DFT results

Crystal; Space group; Theory; Energy of formation [eV/atom]
YZrPb; P4/nmm; r2SCAN; -0.6
Cs₂PbTl₃; C2/c; r2SCAN; -0.2